Crystal & Space group & Functional & Volume [Å³ per atom] \\
\hline
molybdenum selenide (MoSe3) & P4/ncc & GFN1-xTB (tight binding) & 26.7 \\